DFT results

At the r²SCAN ΔSCF level, an O atom (neighbours Ga at 1.77 Å (which has 4 O), Ga at 1.79 Å (4 O); 2.89 Å from the defect) at an O vacancy holding one H (charge -1; as H on metal; the missing O was bonded to 2 In and 2 Ga; nearest metals Ga at 1.8 Å, Ga at 2.3 Å, In at 2.5 Å, Zn at 3.4 Å and In at 3.5 Å) in a-InGaZnO$_4$ (cooling rate 270 K/ps) (remark: not checked against measurements; a learned potential made the glass; the structure isn't a minimum in HSE06; it may ionize in a larger cell; metals trap two of the electrons, and in HSE06 such forms are almost never as stable as charge +1; includes a lasting rearrangement of the glass; without the cell's charged background, about 0.2 eV higher per unit of positive charge) shows an O 1s core-level shift (CLS) from the mean O binding energy in the pristine film of -0.46 eV.